According to transition-state theory with Eckart tunneling on PBE0-D3(BJ)//ωB97X-D3(BJ), the gas-phase oxidative insertion of Ir(Me-amd)(CO)2 into H2O to form IrH(Me-amd)(OH)(CO)2 (Me-amd: N,N'-dimethylacetamidinate) (remark: the same calculation in ωB97M-V missed its lab check on rates; may be far slower at low pressure) has a log10 of the high-pressure-limit rate constant (cm³ molecule⁻¹ s⁻¹) at 100 °C of -34.7, a log10 of the high-pressure-limit rate constant (cm³ molecule⁻¹ s⁻¹) at 200 °C of -30.3, a log10 of the high-pressure-limit rate constant (cm³ molecule⁻¹ s⁻¹) at 300 °C of -27.4 and a log10 of the high-pressure-limit rate constant (cm³ molecule⁻¹ s⁻¹) at 400 °C of -25.3.
According to transition-state theory with Eckart tunneling on PBE0-D3(BJ)//ωB97X-D3(BJ), the ligand redistribution SiHCl3(g) + SiF4(g) → SiHCl2F(g) + SiClF3(g) (remark: not checked against measurements) has a log10 of the high-pressure-limit rate constant (cm³ molecule⁻¹ s⁻¹) at 100 °C of -36.9, a log10 of the high-pressure-limit rate constant (cm³ molecule⁻¹ s⁻¹) at 200 °C of -32.1, a log10 of the high-pressure-limit rate constant (cm³ molecule⁻¹ s⁻¹) at 300 °C of -29.0 and a log10 of the high-pressure-limit rate constant (cm³ molecule⁻¹ s⁻¹) at 400 °C of -26.7.
At the transition-state theory with Eckart tunneling on r2SCAN-D4//ωB97X-D3(BJ) level, the bimolecular oxidative-addition reaction between MoI4(g) and CH4(g) producing MoH(CH3)I4(g) (remark: the same calculation in ωB97M-V missed its lab check on rates; needs a change of spin, so may be far slower; may be far slower at low pressure; a path in another spin may be far faster) shows a log10 k_HPL (singlet pathway, T = 100 °C, k in cm³/molecule/s) of -41.1, a log10 k_HPL (singlet pathway, T = 200 °C, k in cm³/molecule/s) of -35.0, a log10 k_HPL (singlet pathway, T = 300 °C, k in cm³/molecule/s) of -31.1 and a log10 k_HPL (singlet pathway, T = 400 °C, k in cm³/molecule/s) of -28.2.
At the transition-state theory with Eckart tunneling on PBE0-D3(BJ)//ωB97X-D3(BJ) level, the protonolysis reaction AlH(CH3)2 + HN(CH3)2 → Al(N(CH3)2)(CH3)2 + H2 in the gas phase (remark: the same calculation in ωB97M-V missed its lab check on rates) shows a log10 of the high-pressure-limit rate constant (cm³ molecule⁻¹ s⁻¹) at 100 °C of -13.0, a log10 of the high-pressure-limit rate constant (cm³ molecule⁻¹ s⁻¹) at 200 °C of -13.4, a log10 of the high-pressure-limit rate constant (cm³ molecule⁻¹ s⁻¹) at 300 °C of -13.5 and a log10 of the high-pressure-limit rate constant (cm³ molecule⁻¹ s⁻¹) at 400 °C of -13.6.
At the transition-state theory with Eckart tunneling on ωB97M-V//ωB97X-D3(BJ) level, the reaction Al(CH3)2Cl(g) + Si2Cl6(g) → Al(SiCl3)(CH3)Cl(g) + SiCl3CH3(g) (remark: not checked against measurements) shows a log10 of the high-pressure-limit rate constant (cm³ molecule⁻¹ s⁻¹) at 100 °C of -31.3, a log10 of the high-pressure-limit rate constant (cm³ molecule⁻¹ s⁻¹) at 200 °C of -28.1, a log10 of the high-pressure-limit rate constant (cm³ molecule⁻¹ s⁻¹) at 300 °C of -26.0 and a log10 of the high-pressure-limit rate constant (cm³ molecule⁻¹ s⁻¹) at 400 °C of -24.5.
At the transition-state theory with Eckart tunneling on PW6B95-D3(BJ)//ωB97X-D3(BJ) level, the ligand redistribution MoO2Br2(g) + SiCl(CH3)3(g) → MoO2BrCl(g) + SiBr(CH3)3(g) (remark: not checked against measurements) shows a log10 of the high-pressure-limit rate constant (cm³ molecule⁻¹ s⁻¹) at 100 °C of -29.8, a log10 of the high-pressure-limit rate constant (cm³ molecule⁻¹ s⁻¹) at 200 °C of -26.8, a log10 of the high-pressure-limit rate constant (cm³ molecule⁻¹ s⁻¹) at 300 °C of -24.8 and a log10 of the high-pressure-limit rate constant (cm³ molecule⁻¹ s⁻¹) at 400 °C of -23.4.
According to transition-state theory with Eckart tunneling on CCSD(T)//ωB97X-D3(BJ), the gas-phase reaction HF + SiCl(OSiH3)3 → HCl + SiF(OSiH3)3 (second reactant: a molecular model of a chloride; surface modeled: silica) (remark: not checked against measurements) has a log10 of the high-pressure-limit rate constant (cm³ molecule⁻¹ s⁻¹) at 100 °C of -31.4, a log10 of the high-pressure-limit rate constant (cm³ molecule⁻¹ s⁻¹) at 200 °C of -27.7, a log10 of the high-pressure-limit rate constant (cm³ molecule⁻¹ s⁻¹) at 300 °C of -25.2 and a log10 of the high-pressure-limit rate constant (cm³ molecule⁻¹ s⁻¹) at 400 °C of -23.4.
At the transition-state theory with Eckart tunneling on PW6B95-D3(BJ)//ωB97X-D3(BJ) level, the gas-phase ligand exchange TiCpCl3 + SiH3N(CH3)2 → Ti(N(CH3)2)CpCl2 + SiH3Cl (remark: not checked against measurements) shows a log10 of the high-pressure-limit rate constant (cm³ molecule⁻¹ s⁻¹) at 100 °C of -24.6, a log10 of the high-pressure-limit rate constant (cm³ molecule⁻¹ s⁻¹) at 200 °C of -23.1, a log10 of the high-pressure-limit rate constant (cm³ molecule⁻¹ s⁻¹) at 300 °C of -22.0 and a log10 of the high-pressure-limit rate constant (cm³ molecule⁻¹ s⁻¹) at 400 °C of -21.2.
At the transition-state theory with Eckart tunneling on PW6B95-D3(BJ)//ωB97X-D3(BJ) level, the bimolecular oxidative-addition reaction between RhH(PF3)3(g) and NH3(g) producing RhH2(NH2)(PF3)3(g) (remark: the same calculation in ωB97M-V missed its lab check on rates; in ωB97M-V at 300 °C it's limited by the product's own Gibbs energy, so only an upper bound; a species has a lower, rearranged form; needs a change of spin, so may be far slower; may be far slower at low pressure; a path in another spin may be far faster; a species is a high-lying triplet, not what would really form) shows a log10 k_HPL (singlet pathway, T = 100 °C, k in cm³/molecule/s) of -49.3, a log10 k_HPL (singlet pathway, T = 200 °C, k in cm³/molecule/s) of -41.2, a log10 k_HPL (singlet pathway, T = 300 °C, k in cm³/molecule/s) of -35.9 and a log10 k_HPL (singlet pathway, T = 400 °C, k in cm³/molecule/s) of -32.1.
At the transition-state theory with Eckart tunneling on ωB97M-V//ωB97X-D3(BJ) level, InF3 + PH3 → In(PH2)F2 + HF (gas-phase protonolysis) (remark: this method missed its lab check on rates) shows a log10 of the high-pressure-limit rate constant (cm³ molecule⁻¹ s⁻¹) at 100 °C of -14.9, a log10 of the high-pressure-limit rate constant (cm³ molecule⁻¹ s⁻¹) at 200 °C of -14.6, a log10 of the high-pressure-limit rate constant (cm³ molecule⁻¹ s⁻¹) at 300 °C of -14.3 and a log10 of the high-pressure-limit rate constant (cm³ molecule⁻¹ s⁻¹) at 400 °C of -14.1.
At the transition-state theory with Eckart tunneling on PW6B95-D3(BJ)//ωB97X-D3(BJ) level, the gas-phase protolysis MgCp2 + HI → MgCpI + CpH (remark: the same calculation in ωB97M-V missed its lab check on rates) shows a log10 of the high-pressure-limit rate constant (cm³ molecule⁻¹ s⁻¹) at 100 °C of -16.8, a log10 of the high-pressure-limit rate constant (cm³ molecule⁻¹ s⁻¹) at 200 °C of -15.9, a log10 of the high-pressure-limit rate constant (cm³ molecule⁻¹ s⁻¹) at 300 °C of -15.3 and a log10 of the high-pressure-limit rate constant (cm³ molecule⁻¹ s⁻¹) at 400 °C of -14.9.
According to transition-state theory with Eckart tunneling on PW6B95-D3(BJ)//ωB97X-D3(BJ), the gas-phase protolysis Rh(CH2CHCHCH2)Cp + CH3OH → Rh(CH2CHCHCH2)(CH3O) + CpH (remark: the same calculation in ωB97M-V missed its lab check on rates) has a log10 of the high-pressure-limit rate constant (cm³ molecule⁻¹ s⁻¹) at 100 °C of -34.5, a log10 of the high-pressure-limit rate constant (cm³ molecule⁻¹ s⁻¹) at 200 °C of -30.2, a log10 of the high-pressure-limit rate constant (cm³ molecule⁻¹ s⁻¹) at 300 °C of -27.4 and a log10 of the high-pressure-limit rate constant (cm³ molecule⁻¹ s⁻¹) at 400 °C of -25.4.
According to transition-state theory with Eckart tunneling on CCSD(T)//ωB97X-D3(BJ), the gas-phase protolysis SiHF2CH3 + HF → SiHF3 + CH4 (remark: the same calculation in ωB97M-V missed its lab check on rates) has a log10 of the high-pressure-limit rate constant (cm³ molecule⁻¹ s⁻¹) at 100 °C of -33.8, a log10 of the high-pressure-limit rate constant (cm³ molecule⁻¹ s⁻¹) at 200 °C of -29.6, a log10 of the high-pressure-limit rate constant (cm³ molecule⁻¹ s⁻¹) at 300 °C of -26.7 and a log10 of the high-pressure-limit rate constant (cm³ molecule⁻¹ s⁻¹) at 400 °C of -24.7.
According to transition-state theory with Eckart tunneling on PBE0-D3(BJ)//ωB97X-D3(BJ), the gas-phase silylation InCl3 + Si2Cl6 → In(SiCl3)Cl2 + SiCl4 (remark: not checked against measurements) has a log10 of the high-pressure-limit rate constant (cm³ molecule⁻¹ s⁻¹) at 100 °C of -33.9, a log10 of the high-pressure-limit rate constant (cm³ molecule⁻¹ s⁻¹) at 200 °C of -30.0, a log10 of the high-pressure-limit rate constant (cm³ molecule⁻¹ s⁻¹) at 300 °C of -27.4 and a log10 of the high-pressure-limit rate constant (cm³ molecule⁻¹ s⁻¹) at 400 °C of -25.6.
According to transition-state theory with Eckart tunneling on PBE0-D3(BJ)//ωB97X-D3(BJ), the gas-phase protolysis MoO2(acac)2 + CH3OH → MoO2(CH3O)(acac) + Hacac (Hacac: acetylacetone (enol), acac: acetylacetonate) (remark: the same calculation in ωB97M-V missed its lab check on rates; overstated, as the saddle lies below the reactants) has a log10 of the high-pressure-limit rate constant (cm³ molecule⁻¹ s⁻¹) at 100 °C of -12.9, a log10 of the high-pressure-limit rate constant (cm³ molecule⁻¹ s⁻¹) at 200 °C of -13.3, a log10 of the high-pressure-limit rate constant (cm³ molecule⁻¹ s⁻¹) at 300 °C of -13.6 and a log10 of the high-pressure-limit rate constant (cm³ molecule⁻¹ s⁻¹) at 400 °C of -13.7.
According to transition-state theory with Eckart tunneling on PBE0-D3(BJ)//ωB97X-D3(BJ), Co(acac)2 + SiCl4 → Co(acac)Cl + SiCl3OC(CH3)(CHC(CH3)(O)) (gas phase) (acac: acetylacetonate) (remark: not checked against measurements) has a log10 of the high-pressure-limit rate constant (cm³ molecule⁻¹ s⁻¹) at 100 °C of -19.9, a log10 of the high-pressure-limit rate constant (cm³ molecule⁻¹ s⁻¹) at 200 °C of -18.9, a log10 of the high-pressure-limit rate constant (cm³ molecule⁻¹ s⁻¹) at 300 °C of -18.2 and a log10 of the high-pressure-limit rate constant (cm³ molecule⁻¹ s⁻¹) at 400 °C of -17.7.
At the transition-state theory with Eckart tunneling on ωB97M-V//ωB97X-D3(BJ) level, the bimolecular oxidative-addition reaction between Pt(CH2CHCH2)2(g) and SiHCl3(g) producing PtH(CH2CHCH2)2(SiCl3)(g) (remark: this method missed its lab check on rates; may be far slower at low pressure) shows a log10 of the high-pressure-limit rate constant (cm³ molecule⁻¹ s⁻¹) at 100 °C of -19.6, a log10 of the high-pressure-limit rate constant (cm³ molecule⁻¹ s⁻¹) at 200 °C of -18.7, a log10 of the high-pressure-limit rate constant (cm³ molecule⁻¹ s⁻¹) at 300 °C of -18.1 and a log10 of the high-pressure-limit rate constant (cm³ molecule⁻¹ s⁻¹) at 400 °C of -17.6.
At the transition-state theory with Eckart tunneling on PBE0-D3(BJ)//ωB97X-D3(BJ) level, Si(OCH3)4 + CH3CH2OH → Si(OCH2CH3)(OCH3)3 + CH3OH (gas-phase protonolysis) (remark: the same calculation in ωB97M-V missed its lab check on rates) shows a log10 of the high-pressure-limit rate constant (cm³ molecule⁻¹ s⁻¹) at 100 °C of -27.5, a log10 of the high-pressure-limit rate constant (cm³ molecule⁻¹ s⁻¹) at 200 °C of -25.0, a log10 of the high-pressure-limit rate constant (cm³ molecule⁻¹ s⁻¹) at 300 °C of -23.3 and a log10 of the high-pressure-limit rate constant (cm³ molecule⁻¹ s⁻¹) at 400 °C of -22.1.
According to transition-state theory with Eckart tunneling on PBE0-D3(BJ)//ωB97X-D3(BJ), the bimolecular oxidative-addition reaction between Ir(CH2CHCH2)(CO)2(g) and CH3CH2I(g) producing Ir(CH2CHCH2)(C2H5)I(CO)2(g) (remark: the same calculation in ωB97M-V missed its lab check on rates; may be far slower at low pressure; backside and radical paths weren't searched) has a log10 of the high-pressure-limit rate constant (cm³ molecule⁻¹ s⁻¹) at 100 °C of -33.8, a log10 of the high-pressure-limit rate constant (cm³ molecule⁻¹ s⁻¹) at 200 °C of -29.9, a log10 of the high-pressure-limit rate constant (cm³ molecule⁻¹ s⁻¹) at 300 °C of -27.3 and a log10 of the high-pressure-limit rate constant (cm³ molecule⁻¹ s⁻¹) at 400 °C of -25.5.
At the transition-state theory with Eckart tunneling on r2SCAN-D4//ωB97X-D3(BJ) level, the gas-phase protolysis ReCl5 + N2H4 → Re(NH2NH)Cl4 + HCl (remark: the same calculation in ωB97M-V missed its lab check on rates; overstated, as the saddle lies below the reactants; strong spin-orbit coupling is left out) shows a log10 of the high-pressure-limit rate constant (cm³ molecule⁻¹ s⁻¹) at 100 °C of -9.4, a log10 of the high-pressure-limit rate constant (cm³ molecule⁻¹ s⁻¹) at 200 °C of -9.4, a log10 of the high-pressure-limit rate constant (cm³ molecule⁻¹ s⁻¹) at 300 °C of -9.9 and a log10 of the high-pressure-limit rate constant (cm³ molecule⁻¹ s⁻¹) at 400 °C of -10.4.
At the transition-state theory with Eckart tunneling on PW6B95-D3(BJ)//ωB97X-D3(BJ) level, SiH(N(CH3)2)3(g) + Zn(C2H5)2(g) → Si(CH2CH3)(N(CH3)2)3(g) + ZnH(C2H5)(g) (remark: not checked against measurements) shows a log10 of the high-pressure-limit rate constant (cm³ molecule⁻¹ s⁻¹) at 100 °C of -30.2, a log10 of the high-pressure-limit rate constant (cm³ molecule⁻¹ s⁻¹) at 200 °C of -27.4, a log10 of the high-pressure-limit rate constant (cm³ molecule⁻¹ s⁻¹) at 300 °C of -25.6 and a log10 of the high-pressure-limit rate constant (cm³ molecule⁻¹ s⁻¹) at 400 °C of -24.3.
At the transition-state theory with Eckart tunneling on PW6B95-D3(BJ)//ωB97X-D3(BJ) level, MoO2Cl2 + PH3 → MoO2(PH2)Cl + HCl (gas-phase protonolysis) (remark: the same calculation in ωB97M-V missed its lab check on rates) shows a log10 of the high-pressure-limit rate constant (cm³ molecule⁻¹ s⁻¹) at 100 °C of -29.9, a log10 of the high-pressure-limit rate constant (cm³ molecule⁻¹ s⁻¹) at 200 °C of -26.4, a log10 of the high-pressure-limit rate constant (cm³ molecule⁻¹ s⁻¹) at 300 °C of -24.0 and a log10 of the high-pressure-limit rate constant (cm³ molecule⁻¹ s⁻¹) at 400 °C of -22.3.
According to transition-state theory with Eckart tunneling on PW6B95-D3(BJ)//ωB97X-D3(BJ), the ligand redistribution TaH(CH3)2Cl2(g) + SiH4(g) → TaH2(CH3)Cl2(g) + SiH3CH3(g) (remark: not checked against measurements) has a log10 of the high-pressure-limit rate constant (cm³ molecule⁻¹ s⁻¹) at 100 °C of -26.5, a log10 of the high-pressure-limit rate constant (cm³ molecule⁻¹ s⁻¹) at 200 °C of -24.0, a log10 of the high-pressure-limit rate constant (cm³ molecule⁻¹ s⁻¹) at 300 °C of -22.3 and a log10 of the high-pressure-limit rate constant (cm³ molecule⁻¹ s⁻¹) at 400 °C of -21.0.
At the transition-state theory with Eckart tunneling on PW6B95-D3(BJ)//ωB97X-D3(BJ) level, WOCl4 + PH3 → WO(PH2)Cl3 + HCl (gas-phase protonolysis) (remark: the same calculation in ωB97M-V missed its lab check on rates) shows a log10 of the high-pressure-limit rate constant (cm³ molecule⁻¹ s⁻¹) at 100 °C of -23.3, a log10 of the high-pressure-limit rate constant (cm³ molecule⁻¹ s⁻¹) at 200 °C of -21.3, a log10 of the high-pressure-limit rate constant (cm³ molecule⁻¹ s⁻¹) at 300 °C of -19.9 and a log10 of the high-pressure-limit rate constant (cm³ molecule⁻¹ s⁻¹) at 400 °C of -18.8.
At the transition-state theory with Eckart tunneling on ωB97M-V//ωB97X-D3(BJ) level, the insertion channel of the gas-phase SiCl2 + Nb(CH3)3Cl2 reaction leading to Nb(SiCl2CH3)(CH3)2Cl2 (remark: this method missed its lab check on rates; a lower saddle may exist; may be far slower at low pressure) shows a log10 of the high-pressure-limit rate constant (cm³ molecule⁻¹ s⁻¹) at 100 °C of -16.7, a log10 of the high-pressure-limit rate constant (cm³ molecule⁻¹ s⁻¹) at 200 °C of -16.3, a log10 of the high-pressure-limit rate constant (cm³ molecule⁻¹ s⁻¹) at 300 °C of -16.0 and a log10 of the high-pressure-limit rate constant (cm³ molecule⁻¹ s⁻¹) at 400 °C of -15.8.
At the transition-state theory with Eckart tunneling on r2SCAN-D4//ωB97X-D3(BJ) level, Ta(CH3O)3F2 + CH3OH → Ta(CH3O)4F + HF (gas-phase protonolysis) (remark: the same calculation in ωB97M-V missed its lab check on rates; a lower saddle may exist) shows a log10 of the high-pressure-limit rate constant (cm³ molecule⁻¹ s⁻¹) at 100 °C of -15.7, a log10 of the high-pressure-limit rate constant (cm³ molecule⁻¹ s⁻¹) at 200 °C of -15.4, a log10 of the high-pressure-limit rate constant (cm³ molecule⁻¹ s⁻¹) at 300 °C of -15.3 and a log10 of the high-pressure-limit rate constant (cm³ molecule⁻¹ s⁻¹) at 400 °C of -15.2.
According to transition-state theory with Eckart tunneling on ωB97M-V//ωB97X-D3(BJ), Sn(CH3)4 + CH3CH2OH → Sn(CH3CH2O)(CH3)3 + CH4 (gas-phase protonolysis) (remark: this method missed its lab check on rates) has a log10 of the high-pressure-limit rate constant (cm³ molecule⁻¹ s⁻¹) at 100 °C of -32.6, a log10 of the high-pressure-limit rate constant (cm³ molecule⁻¹ s⁻¹) at 200 °C of -28.7, a log10 of the high-pressure-limit rate constant (cm³ molecule⁻¹ s⁻¹) at 300 °C of -26.2 and a log10 of the high-pressure-limit rate constant (cm³ molecule⁻¹ s⁻¹) at 400 °C of -24.3.
According to transition-state theory with Eckart tunneling on r2SCAN-D4//ωB97X-D3(BJ), the abstraction reaction VOCl3 + CH3 → VOCl2 + CH3Cl in the gas phase (remark: not checked against measurements) has a log10 of the high-pressure-limit rate constant (cm³ molecule⁻¹ s⁻¹) at 100 °C of -12.4, a log10 of the high-pressure-limit rate constant (cm³ molecule⁻¹ s⁻¹) at 200 °C of -12.3, a log10 of the high-pressure-limit rate constant (cm³ molecule⁻¹ s⁻¹) at 300 °C of -12.3 and a log10 of the high-pressure-limit rate constant (cm³ molecule⁻¹ s⁻¹) at 400 °C of -12.2.
At the transition-state theory with Eckart tunneling on ωB97M-V//ωB97X-D3(BJ) level, the gas-phase oxidative addition TaHCp2 + HF → TaH2Cp2F (remark: this method missed its lab check on rates; needs a change of spin, so may be far slower; overstated, as the saddle lies below the reactants; may be far slower at low pressure; a path in another spin may be far faster; strong spin-orbit coupling is left out) shows a log10 k_HPL (singlet pathway, T = 100 °C, k in cm³/molecule/s) of -12.4, a log10 k_HPL (singlet pathway, T = 200 °C, k in cm³/molecule/s) of -12.7, a log10 k_HPL (singlet pathway, T = 300 °C, k in cm³/molecule/s) of -12.8 and a log10 k_HPL (singlet pathway, T = 400 °C, k in cm³/molecule/s) of -12.9.
According to transition-state theory with Eckart tunneling on ωB97M-V//ωB97X-D3(BJ), the vapor-phase protonolysis MeCpPtMe3 + CH3CH2OH → Pt(CH3CH2O)(CH3)3 + MeCpH (MeCpH: 1-methylcyclopentadiene) (remark: this method missed its lab check on rates) has a log10 of the high-pressure-limit rate constant (cm³ molecule⁻¹ s⁻¹) at 100 °C of -29.3, a log10 of the high-pressure-limit rate constant (cm³ molecule⁻¹ s⁻¹) at 200 °C of -25.7, a log10 of the high-pressure-limit rate constant (cm³ molecule⁻¹ s⁻¹) at 300 °C of -23.9 and a log10 of the high-pressure-limit rate constant (cm³ molecule⁻¹ s⁻¹) at 400 °C of -22.6.
At the transition-state theory with Eckart tunneling on PW6B95-D3(BJ)//ωB97X-D3(BJ) level, the gas-phase protolysis Ga(CH3)3 + HBr → Ga(CH3)2Br + CH4 (remark: the same calculation in ωB97M-V missed its lab check on rates) shows a log10 of the high-pressure-limit rate constant (cm³ molecule⁻¹ s⁻¹) at 100 °C of -14.9, a log10 of the high-pressure-limit rate constant (cm³ molecule⁻¹ s⁻¹) at 200 °C of -14.5, a log10 of the high-pressure-limit rate constant (cm³ molecule⁻¹ s⁻¹) at 300 °C of -14.2 and a log10 of the high-pressure-limit rate constant (cm³ molecule⁻¹ s⁻¹) at 400 °C of -14.0.
According to transition-state theory with Eckart tunneling on PBE0-D3(BJ)//ωB97X-D3(BJ), the gas-phase abstraction Ru(MeCp)2 + H → Ru(cyclo[C(CH2)CHCHCHCH])(MeCp) + H2 (remark: not checked against measurements) has a log10 of the high-pressure-limit rate constant (cm³ molecule⁻¹ s⁻¹) at 100 °C of -12.7, a log10 of the high-pressure-limit rate constant (cm³ molecule⁻¹ s⁻¹) at 200 °C of -12.2, a log10 of the high-pressure-limit rate constant (cm³ molecule⁻¹ s⁻¹) at 300 °C of -11.8 and a log10 of the high-pressure-limit rate constant (cm³ molecule⁻¹ s⁻¹) at 400 °C of -11.5.